Simulation summary

Formula; Symmetry; Case; Method; Computed band gap [eV]
Ga2AlNAs2; Cm; (010) slab, 7.5 Å film; HSE06 hybrid DFT; 2.1
FeCo5Ni12; Cmmm; (010) slab, 10.5 Å film; HSE12; 0.0